Calculations on the (100) surface of Zn2TaN3 (Cmc21) (9.7 Å film) with r²SCAN yield an electron affinity of 3.22 eV. With r²SCAN, we obtain for the (11-20) surface of CoAg2Cu (R3m) (4.1 Å slab) a density of states within about 0.2 eV of the Fermi level of 0.449 states/eV per atom, a spin polarisation near the Fermi level of -27.81 % and a largest spin moment on one atom of 2.137 μB. Calculations on the (100) surface of Au2SnBi (Pmmn) (4.4 Å film) with GGA-PBEsol (remark: doubtful) yield a work function of 4.13 eV. With PET-OMat-S (machine-learned potential), we obtain for Sb substituting for As in Al4P3As (P3m1) (1 in 4) a substitution energy of 1.17 eV. Calculations on substitutional Na on the Sc site in cubic Sc4C3 (I-43d, #220) (1 of 16 replaced) with HSE (remark: doubtful: it includes the strain energy of another functional's geometry) yield a substitution energy of 5.17 eV. Calculations on the (11-20) surface of RbAlSbH (R3m) (4.4 Å film) with r²SCAN yield a surface energy of 0.36 J/m2. Calculations on CrPtNi6 (Fmmm) with PBEsol+DMFT yield a computed band gap of 0.00 eV. With LDA, we obtain for the (110) surface of ScIrBi (F-43m) (11.3 Å film) a surface energy of 1.36 J/m2. Calculations on a (0001)-oriented slab of Ti2W3 (approximately 9 Å thick, {111} in cubic notation, with aluminum replacing the outermost titanium) with r²SCAN yield a density of states within about 0.2 eV of the Fermi level of 0.995 states/eV per atom. Calculations on Mn substituting for Co (next to 11 Co and 1 Cr) in CrCo8 (I4/mmm) (1 in 24) with r²SCAN (remark: doubtful: the cells may be in different spin or electronic states, so their differences needn't come from the stated change) yield a lattice constant a of 7.535 Å, a lattice constant c of 3.534 Å, a mean distance from the doped site to its 12 nearest neighbours of 2.528 Å and a change in volume per atom of -0.161 %. Calculations on Sn substituting for In (site 1 of 7) in a sheet of In7GaSe5S3 (1 in 14) with r²SCAN yield a computed widest gap near the Fermi level of 1.461 eV and a computed gap between filled and empty levels of 0.000 eV. Calculations on the (111) surface of Ni8N (Fm-3m) (4.1 Å slab) with r2SCAN+rVV10 yield a work function of 5.22 eV. With r²SCAN, we obtain for the (100) surface of RbLiCl2 (Cmcm) (4.1 Å slab) an ionization potential of 6.83 eV. Calculations on NbP2 (P-1) with M06-SX yield a computed band gap of 0.00 eV. Calculations on Zn substituting for Co in Sc4IrCo2 (R-3m) (1 in 8) with vdW-DF2 yield a substitution energy of 0.10 eV. Calculations on substitutional B on the C site (B_C) (site 4 of 4) in Ti4Ta3NbC8 (P-1) (site fraction 1/16) with SOGGA11 (remark: doubtful: it includes the strain energy of another functional's geometry) yield a substitution energy of 0.82 eV. With GGA-PBEsol, we obtain for the (10-10) surface of YScN2 (R-3m) (3.8 Å film) an electron affinity of 1.88 eV. Calculations on Tl2PtCl5Br (I4mm) with GGA-PBEsol (remark: without LO-TO splitting) yield a highest zone-center phonon of 340 cm-1. With optB86b-vdW, we obtain for substitutional In on the Hf site (In_Hf) in Co2HfSi2 (I4/mmm) (20% In-doped) a density of states within about 0.4 eV of the Fermi level of 0.568 states/eV per atom. With GGA-PBEsol, we obtain for the (010) surface of Rb2CuVS4 (Fddd) (13.2 Å slab) an electron affinity of 3.58 eV. With HSE03, we obtain for MgCd2ZnS4 (P-42m) a computed band gap of 2.63 eV. Calculations on substitutional Br on the Te site (Br_Te) (site 2 of 3) in Zn2SeTe (Cm) (site fraction 1/9) with r²SCAN yield a lattice constant a of 15.45 Å, a lattice constant b of 4.188 Å, a lattice constant c of 9.905 Å, a mean distance from the doped site to its 4 nearest neighbours of 2.761 Å and a change in volume per atom of 0.757 %. With HSE, we obtain for a (110)-oriented slab of Sr2AuBi (~8 Å thick, outermost Bi replaced by As) a computed smallest direct gap of 0.627 eV. Calculations on the (100) surface of HfZr2TiO8 (Imm2) (10.1 Å slab) with GGA-PBEsol (remark: doubtful: a label or description may not fit the structure that was computed) yield an ionization potential of 6.86 eV.